r2SCAN on r2SCAN+rVV10 geometries run on bare W(110), surface W atom (bonded to H and 10 W, and to Ta of the adsorbate; 0.1 Å above the adsorbate-free surface's top heavy atom) beside intact adsorbed Ta(NMe2)5, coverage 0.88 per nm² (remark: partly dissociated, with a bond stretched by over 18%; at best metastable, as a reacted form is lower) finished: Bader effective charge of tungsten in the ground state = 0.00 e, W Bader charge (core-hole state, incl. hole charge) = -0.59 e